Simulation summary

At the r²SCAN+rVV10 level, Pt<sub>2</sub>CoTe<sub>6</sub> [C2/m] shows an average Co Bader charge of 0.15 e, an average Pt Bader charge of -0.45 e and an average Te Bader charge of 0.12 e. According to r2SCAN, CaScO(AsO4) [C2/c] (remark: elastically unstable) has a crystal density of 3.83 g cm⁻³.